Computed values

tetragonal Sc4PtAg3 in P4/mmm, no. 123 | PET-OMat-S (machine-learned potential) (remark: without LO-TO splitting) | highest optical phonon frequency at Γ 234 cm⁻¹
hexagonal YNiIn in P-62m, no. 189 | DFT (r2SCAN) (remark: without LO-TO splitting) | highest optical phonon frequency at Γ 197 cm⁻¹
hexagonal potassium lanthanum sulfide (KLaS2) in P63/mmc, no. 194 | r2SCAN+D3(BJ)-ATM (remark: without LO-TO splitting) | highest optical phonon frequency at Γ 277 cm⁻¹
orthorhombic LaMg in Cmcm, no. 63 | DFT (r2SCAN) (remark: without LO-TO splitting) | highest optical phonon frequency at Γ 245 cm⁻¹
NiAs-type niobium monosulfide | DFT (LDA) (remark: without LO-TO splitting) | highest optical phonon frequency at Γ 407 cm⁻¹
monoclinic InHgBi2P2 in Pm, no. 6 | PET-OMat-S (machine-learned potential) (remark: without LO-TO splitting) | highest optical phonon frequency at Γ 223 cm⁻¹
monoclinic Sr4P2ClBr in P2/m, no. 10 | DFT (PBEsol) (remark: without LO-TO splitting) | highest optical phonon frequency at Γ 263 cm⁻¹
cubic BaFeO3 in Pm-3m, no. 221 | DFT (r2SCAN) (remark: without LO-TO splitting) | highest optical phonon frequency at Γ 450 cm⁻¹